First-principles data

Q: What does HISS give for an O vacancy near the interface of SiO2 on Si(001) (0.0 Å into the Si from interface 1, total charge 0, reaction: among the atoms of Si-Si + HCl, a step that breaks Si-Si and Cl-H and forms Si-H, Si-H and Si-Cl) (remark: one path at one site in one model; a more direct path may be much lower; not checked against measurements)?
A: The forward activation energy is 1.27 eV and the backward barrier is 0.63 eV.

Task: estimate the hybrid DFT (HSE06) result for interstitial C near the interface of SiO2 on 4H-SiC(1-100) (1.0 Å into the amorphous SiO2 from interface 2, bonded to 1 C + 3 Si at charge +2, bonded to 1 C + 2 Si at charge -2) (remark: one site in one model; shallow levels aren't counted; includes a wider rearrangement of the stack; the defect moves or rebonds away from this site; its depth differs with its charge).
Answer: lowest-formation-energy charge state with the Fermi level at the valence band edge of 4H-SiC 2 e and stable defect charge in the n-type limit (EF = E_CBM) of 4H-SiC 0.00 e

Q: What does LAK on r2SCAN geometries give for an O atom (bonded to 1 In and 2 Ga at 1.83 to 2.17 Å) in amorphous In-Ga-Zn-O (In:Ga:Zn = 1:3:2) (defect-free, melt-quenched sample 6) (remark: such values missed their lab check; a learned potential made the glass)?
A: The ¹⁷O QCC (C_Q) is 4.22 MHz.

Q: What does r2SCAN ΔSCF give for the vacancy–indium complex (v_{Ga}–In_{Ga}) in hexagonal GaN (charge -3, atom: N with 2 Ga at 1.84 Å and 1 In at 2.03 Å, 2.0 Å from the defect) (remark: such values missed their lab check)?
A: The N 1s core-electron binding energy shift (ΔCEBE) relative to the pristine lattice is -2.65 eV, the N 1s initial-state CLS vs. defect-free bulk is -2.59 eV and the ΔEB(N 1s) due to final-state effects (vs. the pristine host) is -0.06 eV.

Q: What does DFT (r2SCAN) give for the recoil ejection of HfF2 from the surface of fluorinated monoclinic HfO2(-111), with 18.3 F per nm², then modified (O replaced by 2 F: 2.3 per nm²) (kick along the outward normal to the group HfF2 as a whole, which has 5 Hf-F bonds to the surface and whose Hf lies 1.52 Å below the highest atom, 1.31 nm² cell at 0 K) (remark: not checked against measurements)?
A: The ΔE for removal of neutral HfF2 to infinity (all atoms frozen) is 15.60 eV.

Q: What does hybrid DFT (HSE06) give for a silicon monovacancy near the interface of Al2O3 with the (001) face of silicon (4.6 Å into the Si from interface 2, the lower (001) face of Si against Al2O3, at a site bonded to 4 Si) (remark: one site in one model)?
A: The total spin moment in charge state -3 is 1 Bohr magnetons, the smallest Si-Si interatomic distance across the vacant site (charge state -3) is 2.60 Å and the largest atomic Hirshfeld spin population, on Si, charge state -3 is 0.10 Bohr magnetons.

Q: What does ωB97M-V/SMD//B3LYP-D4 give for the first transition state in the aqueous cleavage of the Ge-O bond of Ge(OH)3-OSiH3 (a cluster model of SiGe's oxide) by HF2⁻ (4 further explicit waters, etchant at 1 mol/L, associative path; at this point: Ge-F forms)?
A: The Wiberg bond index of the Ge–O bond to the leaving group is 0.69, the partial charge on the central Ge from IAO population analysis is 1.75 e, the IAO charge on the leaving O is -0.99 e and the Wiberg bond index of the forming Ge–F bond is 0.15.

Q: What does DFT-PBEsol give for a supported Mg_2 cluster on bare RuO2(110) (minimum-energy surface-parallel geometry) (remark: the slab's magnetism may be an artefact)?
A: The minimum Mg–Mg distance within the cluster is 3.33 Å, the closest contact with a surface O atom is 2.07 Å, the sum of the Hirshfeld spin moments of the cluster atoms is 0.0 Bohr magnetons and the cluster/support interaction energy with the isolated cluster kept at its adsorbed geometry (positive for attraction) is 6.11 eV.

Task: estimate the rev-vdW-DF2 result for the band of the Si-O stretch of O bonded to Al and Si (mixed with the Al-O stretch of O bonded to Al and Si; one mode per cell) at the reacting site before the step Al-O-H* + HfCl4 → Al-O-HfCl3* + HCl (earlier: AlMe3 monomer binds at O-H and loses Me as CH4, then H2O replaces the grafted group's Me with OH, releasing CH4 (twice)) on hydroxylated (101) face of α-cristobalite SiO2 with 4.9 OH nm⁻² present as single silanols (in-plane cell area of 1.6 nm²).
Answer: mean bond distance of the stretching bonds 1.600 Å

Task: estimate the r2SCAN+rVV10 result for a Cl atom (bonded to Zr; 1.7 Å above the adsorbate-free surface's top heavy atom) of intact adsorbed ZrCl4 on clean amorphous Al2O3 (at a coverage of 0.90/nm²) (remark: one small patch, and a learned potential made the glass; at best metastable, as a reacted form is lower).
Answer: bonded Cl–Zr distance 2.37 Å

Task: estimate the hybrid DFT (HSE06) result for Sc substituting for Se in free-standing monolayer 2H-WSe2 (remark: such sites, shapes and spins missed their lab check).
Answer: distance from Sc to the nearest W atom, charge state q = -1 2.76 Å and Bader charge of the Sc atom in charge state -1 1.38 e

Q: What does ωB97M-V//ωB97X-D3(BJ) give for the gas-phase abstraction Ru(cymene)(chd) + CH3 → Ru(cyclo[C(CH(CH2)(CH3))CHCHC(CH3)CHCH])(chd) + CH4 (chd: 1,3-cyclohexadiene, cymene: p-cymene) (remark: this method missed its lab check on transition metals' reaction enthalpies)?
A: The ΔrH(298 K) is -15.4 kJ mol⁻¹, the ΔGr at 1 bar and 100 °C is -15.5 kJ mol⁻¹, the ΔGr at 1 bar and 200 °C is -15.5 kJ mol⁻¹, the ΔGr at 1 bar and 300 °C is -15.4 kJ mol⁻¹ and the ΔGr at 1 bar and 400 °C is -15.4 kJ mol⁻¹.